We ran r²SCAN+U on Pb$_{2}$CoTeO$_{6}$ in P$\bar{1}$, #2 and found that its elastic constant (C45) is -0.2 GPa, its elastic constant (C46) is -8.4 GPa and its elastic constant (C56) is 14.1 GPa.